r2SCAN+rVV10 predicts that triclinic TeSe<sub>3</sub>O (P1) has a rigidity modulus of 11 GPa and a modulus of elasticity of 26 GPa.